Computed values

| compound | case | theory | remark | result |
|---|---|---|---|---|
| free pair of neutral chromium and platinum atoms | lowest electronic state found, head-on collision, vs. center-of-mass energy | scalar-relativistic CCSD(T) | not checked against measurements; lacks spin-orbit coupling, which matters here | minimum interatomic separation R_min in a collision at 10 eV 1.505 Å; minimum interatomic separation R_min in a collision at 30 eV 1.310 Å; minimum interatomic separation R_min in a collision at 100 eV 1.073 Å |
| an isolated pair of neutral Zn and Sn atoms | lowest electronic state found, head-on collision, by centre-of-mass energy | scalar-relativistic PBE0 | not checked against measurements | minimum interatomic separation R_min in a collision at 1 eV 2.038 Å; minimum interatomic separation R_min in a collision at 3 eV 1.877 Å; minimum interatomic separation R_min in a collision at 10 eV 1.633 Å; minimum interatomic separation R_min in a collision at 30 eV 1.381 Å; minimum interatomic separation R_min in a collision at 100 eV 1.112 Å; minimum interatomic separation R_min in a collision at 300 eV 0.878 Å |
| free pair of neutral phosphorus and tungsten atoms | lowest electronic state found, head-on collision, vs. center-of-mass energy | scalar-relativistic MP2 | not checked against measurements; lacks spin-orbit coupling, which matters here | minimum interatomic separation R_min in a collision at 1 eV 1.663 Å; minimum interatomic separation R_min in a collision at 3 eV 1.612 Å; minimum interatomic separation R_min in a collision at 10 eV 1.490 Å; minimum interatomic separation R_min in a collision at 30 eV 1.300 Å; minimum interatomic separation R_min in a collision at 300 eV 0.806 Å |
| free pair of neutral beryllium and sodium atoms | lowest electronic state found, head-on collision, vs. center-of-mass energy | scalar-relativistic PBE0 | not checked against measurements | minimum interatomic separation R_min in a collision at 1 eV 1.985 Å; minimum interatomic separation R_min in a collision at 3 eV 1.637 Å; minimum interatomic separation R_min in a collision at 10 eV 1.147 Å; minimum interatomic separation R_min in a collision at 30 eV 0.829 Å; minimum interatomic separation R_min in a collision at 100 eV 0.583 Å; minimum interatomic separation R_min in a collision at 300 eV 0.3883 Å |
| an isolated pair of neutral Co and Hf atoms | lowest electronic state found, head-on collision, by centre-of-mass energy | scalar-relativistic CCSD(T) | not checked against measurements; lacks spin-orbit coupling, which matters here | minimum interatomic separation R_min in a collision at 3 eV 1.537 Å; minimum interatomic separation R_min in a collision at 10 eV 1.410 Å |
| free pair of neutral argon and potassium atoms | lowest electronic state found, head-on collision, vs. center-of-mass energy | scalar-relativistic LDA | not checked against measurements | minimum interatomic separation R_min in a collision at 1000 eV 0.4608 Å; minimum interatomic separation R_min in a collision at 3000 eV 0.2981 Å |
| free pair of neutral molybdenum and osmium atoms | lowest electronic state found, head-on collision, vs. center-of-mass energy | scalar-relativistic r²SCAN | not checked against measurements | minimum interatomic separation R_min in a collision at 300 eV 0.945 Å; minimum interatomic separation R_min in a collision at 1000 eV 0.718 Å; minimum interatomic separation R_min in a collision at 3000 eV 0.528 Å |
| free pair of neutral carbon and zinc atoms | lowest electronic state found, head-on collision, vs. center-of-mass energy | scalar-relativistic ωB97M-V | not checked against measurements | minimum interatomic separation R_min in a collision at 1000 eV 0.3534 Å; minimum interatomic separation R_min in a collision at 3000 eV 0.2171 Å |
| free pair of neutral arsenic and palladium atoms | lowest electronic state found, head-on collision, vs. center-of-mass energy | scalar-relativistic Hartree-Fock | not checked against measurements | minimum interatomic separation R_min in a collision at 1 eV 1.969 Å; minimum interatomic separation R_min in a collision at 3 eV 1.812 Å; minimum interatomic separation R_min in a collision at 10 eV 1.591 Å; minimum interatomic separation R_min in a collision at 30 eV 1.365 Å; minimum interatomic separation R_min in a collision at 100 eV 1.114 Å; minimum interatomic separation R_min in a collision at 300 eV 0.882 Å |
| free pair of neutral sulfur and bromine atoms | lowest electronic state found, head-on collision, vs. center-of-mass energy | scalar-relativistic ωB97M-V | not checked against measurements | minimum interatomic separation R_min in a collision at 1000 eV 0.519 Å; minimum interatomic separation R_min in a collision at 3000 eV 0.343 Å |
| free pair of neutral oxygen and neon atoms | lowest electronic state found, head-on collision, vs. center-of-mass energy | scalar-relativistic MP2 | not checked against measurements | minimum interatomic separation R_min in a collision at 1 eV 1.782 Å; minimum interatomic separation R_min in a collision at 3 eV 1.527 Å; minimum interatomic separation R_min in a collision at 10 eV 1.083 Å; minimum interatomic separation R_min in a collision at 30 eV 0.843 Å; minimum interatomic separation R_min in a collision at 100 eV 0.628 Å; minimum interatomic separation R_min in a collision at 300 eV 0.4515 Å |
| an isolated pair of neutral Hg atoms | lowest electronic state found, head-on collision, by centre-of-mass energy | scalar-relativistic Hartree-Fock | not checked against measurements | minimum interatomic separation R_min in a collision at 1000 eV 0.805 Å; minimum interatomic separation R_min in a collision at 3000 eV 0.603 Å |